Simulation summary

r²SCAN run on Ba3Pt3Sn (Cmcm) finished: colour CIELAB (L*) = 73, colour CIELAB (a*) = -1, colour CIELAB (b*) = 8, colour CIELAB (C*) = 8
r²SCAN run on ordered PtGa0.75Al0.25 (R3) finished: colour CIELAB (L*) = 76, colour CIELAB (a*) = -3, colour CIELAB (b*) = -2, colour CIELAB (C*) = 4
r²SCAN run on ordered YIn1.5Ga1.5 (Pmmm) finished: colour CIELAB (L*) = 87, colour CIELAB (a*) = -2, colour CIELAB (b*) = 2, colour CIELAB (C*) = 3
r²SCAN run on Ca3Cu3Zn (C2/m) finished: colour CIELAB (L*) = 86, colour CIELAB (a*) = -3, colour CIELAB (b*) = 8, colour CIELAB (C*) = 8
r²SCAN run on La2Ir2In (Immm) finished: colour CIELAB (L*) = 73, colour CIELAB (a*) = 3, colour CIELAB (b*) = -4, colour CIELAB (C*) = 5
r²SCAN run on TaPd8Zn2 (C2/m) finished: colour CIELAB (L*) = 82, colour CIELAB (a*) = -1, colour CIELAB (b*) = -1, colour CIELAB (C*) = 2
r²SCAN run on YbOs2Si2 (I4/mmm) finished: colour CIELAB (L*) = 68, colour CIELAB (a*) = 5, colour CIELAB (b*) = 3, colour CIELAB (C*) = 6
r²SCAN run on Y3Au2Ge4 (C2/m) finished: colour CIELAB (L*) = 75, colour CIELAB (a*) = 2, colour CIELAB (b*) = 2, colour CIELAB (C*) = 3
r²SCAN run on pyrite IrO2 finished: colour CIELAB (L*) = 52, colour CIELAB (a*) = 15, colour CIELAB (b*) = 3, colour CIELAB (C*) = 16
r²SCAN run on Ba2Pd6GeTe (C2/m) finished: colour CIELAB (L*) = 75, colour CIELAB (a*) = -1, colour CIELAB (b*) = 1, colour CIELAB (C*) = 2
r²SCAN run on Ta2IrPd6 (C2/m) finished: colour CIELAB (L*) = 79, colour CIELAB (a*) = 1, colour CIELAB (b*) = 0.00, colour CIELAB (C*) = 1
r²SCAN run on LaCo2Cu (R-3m) finished: colour CIELAB (L*) = 81, colour CIELAB (a*) = -2, colour CIELAB (b*) = 4, colour CIELAB (C*) = 5
r²SCAN run on TlPbIrO4 (Imma) finished: colour CIELAB (L*) = 49, colour CIELAB (a*) = -1, colour CIELAB (b*) = -4, colour CIELAB (C*) = 4
r²SCAN run on TiNi2Ga5 (I4/mmm) finished: colour CIELAB (L*) = 80, colour CIELAB (a*) = -2, colour CIELAB (b*) = 0.00, colour CIELAB (C*) = 2
r²SCAN run on Mn2Ni4Zn3 (P-3m1) finished: colour CIELAB (L*) = 77, colour CIELAB (a*) = 1, colour CIELAB (b*) = 5, colour CIELAB (C*) = 5
r²SCAN run on Ba2CaAl2Ge2 (Immm) finished: colour CIELAB (L*) = 72, colour CIELAB (a*) = 1, colour CIELAB (b*) = -1, colour CIELAB (C*) = 1